Simulation summary

formula & space group & case & method & intrinsic (undoped) thermoelectric power at room temperature [uV/K] \\
\hline
mercury oxide & F-43m & temperature: 300 & a constant relaxation time in r2SCAN with spin-orbit coupling & -15 \\